Computed values

PET-OMAD-S (machine-learned potential) gives MoAuZn in P4mm a lowest optical phonon at the zone centre (negative if imaginary) of 59.72 cm⁻¹.

r2SCAN meta-GGA predicts that RbNaCdO2 in No. 12 has a formation energy of -1.28 eV/atom.